DFT results

cesium gold carbide CsAuC2 (P4/mmm, tetragonal) by rev-vdW-DF2 => formation energy from the elements 0.15 eV atom⁻¹
PtLi2Cu4 intermetallic (I4/mmm, tetragonal) by r²SCAN => formation energy from the elements -0.11 eV atom⁻¹